First-principles data

According to HSE06, monoclinic Ba2MgAgAl4 in C2/m, no. 12 has a bulk modulus of 38 GPa.